Computed values

DFT (PBEsol) predicts that CSi₇ (space group Pm) has a calculated electronic band gap of 0.00 eV.